Calculated properties

When the Σ11 (113)[1-10] symmetric tilt grain boundary in rock-salt MgO is calculated with DFT-r2SCAN, the shortest Mg-Mg distance is 2.61 Å, the shortest Mg-O distance is 1.98 Å and the shortest O-O distance is 2.68 Å.